Computed values

r2SCAN predicts that AgAuBa₂ [P2₁/m] has a L* value of 78, a CIE 1976 a* coordinate of -2, a b* of 20 and a chroma (C*ab) of 20.
r²SCAN+rVV10 predicts that GeHgI₆Np [P312] has an electron DOS mass mde of 11 m₀, a Nc at room temperature of 9.5e+20 cm⁻³, an energy of the next same-spin conduction band above the lowest conduction band of 0.01 eV, a hole effective mass mh* of 1.5 m₀, a m*_DOS,h of 1.4 m₀ and an effective density of states at the valence band edge at room temperature of 4.1e+19 cm⁻³.
r2SCAN predicts that Ca8Pt2Ga [C2/m] (remark: elastically unstable) has a stiffness coefficient c44 of 14.1 GPa, a stiffness coefficient c55 of 19.0 GPa, a stiffness coefficient c66 of -1.9 GPa, a stiffness coefficient c15 of -1.6 GPa, a stiffness coefficient c25 of 1.5 GPa and a stiffness coefficient c35 of -0.2 GPa.
r²SCAN+rVV10 gives Ag₂AlSe₄Zn [I-4] a stiffness coefficient c16 of 0.1 GPa.
r²SCAN+rVV10 gives Rb4Ru2OCl10 [I4/mmm] a dNN(Ru–O) of 1.79 angstrom, a dNN(Ru–Cl) of 2.33 angstrom and a dNN(Rb–Cl) of 3.23 angstrom.
r2SCAN predicts that DyGa₃Ru [Pm-3m] has a Re(ε) at 633 nm of 2.3 and an imaginary permittivity ε″ at 633 nm of 24.
r²SCAN+rVV10 predicts that C10H10CoN12O2 [P21/c] has a dNN(O–H) of 0.98 angstrom, a dNN(C–H) of 1.08 angstrom, a NN N–N separation of 1.31 angstrom, a dNN(C–N) of 1.33 angstrom and a dNN(Co–O) of 2.07 angstrom.
r2SCAN predicts that caesium ozonide [P2₁/c] has a stiffness coefficient c44 of 8.1 GPa, a stiffness coefficient c55 of 6.0 GPa, a stiffness coefficient c66 of 6.2 GPa, a stiffness coefficient c15 of 1.9 GPa, a stiffness coefficient c25 of 2.6 GPa and a stiffness coefficient c35 of 1.6 GPa.
r2SCAN predicts that AgBa₂CoN [P4/mmm] has a stiffness coefficient c11 of 96.1 GPa, a stiffness coefficient c12 of 25.8 GPa, a stiffness coefficient c13 of 17.9 GPa, a stiffness coefficient c33 of 194 GPa, a stiffness coefficient c44 of 18.6 GPa and a stiffness coefficient c66 of 15.6 GPa.
r2SCAN gives Sc4In5Ga2 [P2/m] an average QTAIM atomic volume of Sc of 12.9 Å^3, an average QTAIM atomic volume of In of 27.6 Å^3 and an average QTAIM atomic volume of Ga of 22.6 Å^3.
r2SCAN gives Ca2RuSn3 [P63/mmc] an imaginary part of the interband dielectric function at 3 eV of 16 and an imaginary part of the interband dielectric function at 5 eV of 7.6.
r²SCAN+rVV10 predicts that Ba₄I₅Rh [C2/m] has an electric field gradient Vzz at Rh of -3.16 ×10²¹ V/m² and a (Vxx − Vyy)/Vzz at the Rh site of 0.53.